Simulation summary

| crystal | space group | system | method | remark | result |
|---|---|---|---|---|---|
| BaCaMgAu<sub>2</sub> | No. 119 | neutral Ba vacancy defect, 25 atoms per supercell | HSE | - | density of states within about 0.4 eV of the Fermi energy 0.497 states/eV per atom |
| MnCo<sub>2</sub>Ga<sub>8</sub> | No. 65 | (1 1 0) face, slab thickness = 19.2 Å | r²SCAN | doubtful: it includes the strain energy of another functional's geometry | surface energy 1.3 J m⁻² |
| TlSbO<sub>4</sub> | No. 65 | (1 0 0) face, slab thickness = 10.3 Å | r²SCAN | - | vacuum work function 7.1 eV |
| Y<sub>2</sub>HfIr<sub>3</sub> | No. 123 | Ag substitutional on Ir (12-fold site), 1 out of 27 | GGA-PBEsol | - | substitution energy 0.9 eV |
| SrBiBS<sub>4</sub> | No. 12 | (0 0 1) face, slab thickness = 14.6 Å | GGA-PBEsol | - | surface energy 0.1 J m⁻² |
| In<sub>3</sub>Al<sub>2</sub>P<sub>3</sub>Sb<sub>2</sub> | No. 8 | (0 1 0) face, slab thickness = 4.2 Å | PBEsol+D3(BJ) | doubtful: it includes the strain energy of another functional's geometry | surface energy 0.8 J m⁻² |
| V3Cr3W2 | R-3m | - | MACE-MPA-0 (machine-learned potential) | - | isotropic shear modulus μ (Hill approximation) 100.7 GPa; Young's modulus E in the Hill approximation 270.8 GPa; max. Γ phonon freq. (computed cell) 318.3 1/cm; enthalpy of mixing ΔH<sub>mix</sub> from the Im-3m end members V<sub>3</sub>W<sub>5</sub> and V<sub>3</sub>Cr<sub>5</sub> 40.02 meV/atom; Hill-averaged Poisson ratio 0.345; longitudinal sound speed in the polycrystalline material 6.424 km s⁻¹ |
| ThRuSi<sub>3</sub> | No. 107 | (1 0 0) face, slab thickness = 4.2 Å | HSE | doubtful: it includes the strain energy of another functional's geometry | surface energy 1.7 J m⁻² |
| Ac2PH2Br | P-3m1 | neutral P vacancy, 24-atom cell, from the pure elements | r²SCAN | - | formation enthalpy 4.5 eV |
| Mg<sub>3</sub>BeC<sub>2</sub> | No. 224 | - | GGA-PBEsol | - | average volume per atom 12 Å³/atom |
| YGeBi | No. 63 | - | SevenNet-0 (machine-learned potential) | - | lowest optical phonon frequency at Γ (imaginary shown as negative) 23.04 1/cm |
| NaLiScSbS4 | P2/m | - | r²SCAN | - | Debye temperature from elastic constants 388.8 K |
| V<sub>5</sub>Cu | No. 12 | Fe substitutional on Cu, 1 out of 4 | r²SCAN+SOC | - | density of states within about 0.4 eV of the Fermi energy 1.138 states/eV per atom |
| Ag3PS4 | Pmn21 | Bi substituting for P, 1 in 4 | LDA | doubtful: it includes the strain energy of another functional's geometry | substitution energy 1.9 eV |
| CsCu3O2 | P-3m1 | Pt substituting for Cu, 16.7% Pt | optB88-vdW | - | calculated widest band gap in the vicinity of the Fermi level 0.971 eV; calculated ε(lowest unoccupied) − ε(highest occupied) 0.000 eV |
| Cs<sub>2</sub>TaBr<sub>6</sub> | No. 164 | (0001) face, slab thickness = 12.5 Å | WC | - | density of states within about 0.2 eV of the Fermi energy 1.032 states/eV per atom |